Computed values

[RPBE on r²SCAN geometries] Au atom occupying an Ta site in amorphous Ta₄₀W₃₅Si₂₅, mean of the per-site values (remark: not checked against measurements; a learned potential made the glass; only 1 site gave a value; sites were chosen for an easy hop of the host's atom): attractive interaction energy with a neighbouring Ta vacancy (negative if repulsive) = 0.22 eV, E_m (hop into adjacent Ta vacancy) = 0.42 eV, relative activation energy for vacancy hopping vs Ta (barrier difference less binding) = -0.22 eV
[HSE] cubic diamond (C), (Ge_C–Mg_C) defect complex, charge +1, spin 1/2, about Cs symmetry, nucleus: C with 4 C at 1.52 to 1.55 Å, 2.31 Å from the atom with the most spin, mean of 2 alike: isotropic ¹³C hyperfine coupling constant = 18.3 MHz, dipolar ¹³C hyperfine coupling constant T (A∥ = a_iso + 2T) = 5.22 MHz, Voronoi spin population of the atom = 0.036 electrons, s-orbital spin population in the atom's PAW sphere = 0.003 electrons, p contribution to the site's PAW-sphere spin magnetisation = 0.025 electrons